{"compound": "aluminum tantalum nitride AlTaN₂", "space_group": "No. 194", "method": "HSE", "theoretical energy gap [eV]": 1.63}